Calculated properties

YSc2Al9 (#123)
functional: r2SCAN
CIELAB lightness L*: 83
a*: -2
CIE b*: 0.00
colour coordinate C* (CIELAB): 2

Hf2TaN4 (#227)
functional: r2SCAN
CIELAB lightness L*: 44
a*: -1
CIE b*: -16
colour coordinate C* (CIELAB): 16

PtZn8 (I4/mmm)
functional: r2SCAN
CIELAB lightness L*: 91
a*: -1
CIE b*: 4
colour coordinate C* (CIELAB): 4

YAgSi (#62)
functional: r2SCAN
CIELAB lightness L*: 78
a*: -3
CIE b*: 7
colour coordinate C* (CIELAB): 8

HfTaNiSi2 (C2/m)
functional: r2SCAN
CIELAB lightness L*: 75
a*: 1
CIE b*: 2
colour coordinate C* (CIELAB): 2

HgBiAs (#156)
functional: r2SCAN+rVV10
CIELAB lightness L*: 87
a*: 1
CIE b*: 1
colour coordinate C* (CIELAB): 1

Ag4Au8Ga (#25)
functional: r2SCAN
CIELAB lightness L*: 93
a*: -5
CIE b*: 23
colour coordinate C* (CIELAB): 23

Sr2RhAs2 (#12)
functional: r2SCAN+rVV10
CIELAB lightness L*: 65
a*: 5
CIE b*: 3
colour coordinate C* (CIELAB): 6

NaTlN (#12)
functional: r2SCAN
CIELAB lightness L*: 83
a*: 2
CIE b*: 1
colour coordinate C* (CIELAB): 2

Ru2TiGe (#123)
functional: r2SCAN
CIELAB lightness L*: 78
a*: 0.00
CIE b*: -4
colour coordinate C* (CIELAB): 4

Pd9Cu2Bi (#123)
functional: r2SCAN
CIELAB lightness L*: 84
a*: 0.00
CIE b*: 3
colour coordinate C* (CIELAB): 3

Ru2SnSi (P4/mmm)
functional: r2SCAN
CIELAB lightness L*: 76
a*: -2
CIE b*: 2
colour coordinate C* (CIELAB): 3

V2Ga3Al4 (#12)
functional: r2SCAN
CIELAB lightness L*: 80
a*: 0.00
CIE b*: 1
colour coordinate C* (CIELAB): 1

Sc4InGaC2 (#187)
functional: r2SCAN
CIELAB lightness L*: 75
a*: 0.00
CIE b*: 10
colour coordinate C* (CIELAB): 10

MgZrAu6 (#12)
functional: r2SCAN
CIELAB lightness L*: 81
a*: -1
CIE b*: 3
colour coordinate C* (CIELAB): 3

Ag9Zn2Sn (#123)
functional: r2SCAN
CIELAB lightness L*: 94
a*: -3
CIE b*: 12
colour coordinate C* (CIELAB): 12

Sc4GaSiN2 (#187)
functional: r2SCAN
CIELAB lightness L*: 77
a*: 0.00
CIE b*: 5
colour coordinate C* (CIELAB): 5

Ba2AgAu4Ge3 (#115)
functional: r2SCAN
CIELAB lightness L*: 81
a*: -6
CIE b*: 5
colour coordinate C* (CIELAB): 8

YRh2Zn2 (P4/mbm)
functional: r2SCAN
CIELAB lightness L*: 78
a*: 1
CIE b*: 0.00
colour coordinate C* (CIELAB): 1

Bi4Pd6O19 (I23)
functional: r2SCAN
CIELAB lightness L*: 67
a*: -2
CIE b*: -2
colour coordinate C* (CIELAB): 3

Ga (#12)
functional: r2SCAN
CIELAB lightness L*: 94
a*: -1
CIE b*: -1
colour coordinate C* (CIELAB): 2

SrHfTaIr2 (#119)
functional: r2SCAN
CIELAB lightness L*: 70
a*: 3
CIE b*: 2
colour coordinate C* (CIELAB): 4

La2PtIn (Cmcm)
functional: r2SCAN
CIELAB lightness L*: 77
a*: -3
CIE b*: 11
colour coordinate C* (CIELAB): 11

Ba2RhPtGe (#129)
functional: r2SCAN
CIELAB lightness L*: 65
a*: 4
CIE b*: -4
colour coordinate C* (CIELAB): 6

NaSrAg2Te4 (I4mm)
functional: r2SCAN+rVV10
CIELAB lightness L*: 55
a*: 23
CIE b*: 5
colour coordinate C* (CIELAB): 23

Ag6Ga3Al2 (#166)
functional: r2SCAN
CIELAB lightness L*: 91
a*: -1
CIE b*: 1
colour coordinate C* (CIELAB): 1

Hf2Ag (#139)
functional: r2SCAN
CIELAB lightness L*: 76
a*: 3
CIE b*: -4
colour coordinate C* (CIELAB): 5

In5Ga2Bi2 (#64)
functional: r2SCAN+rVV10
CIELAB lightness L*: 92
a*: 0.00
CIE b*: 1
colour coordinate C* (CIELAB): 1

LaCo2GeB (#107)
functional: r2SCAN
CIELAB lightness L*: 72
a*: 7
CIE b*: -3
colour coordinate C* (CIELAB): 8

BaCuIn2Sn (#107)
functional: r2SCAN
CIELAB lightness L*: 80
a*: 2
CIE b*: -3
colour coordinate C* (CIELAB): 4

HfNbV4 (F-43m)
functional: r2SCAN
CIELAB lightness L*: 84
a*: -3
CIE b*: 1
colour coordinate C* (CIELAB): 3

Y4HfAs5 (#87)
functional: r2SCAN
CIELAB lightness L*: 68
a*: -2
CIE b*: 0.00
colour coordinate C* (CIELAB): 2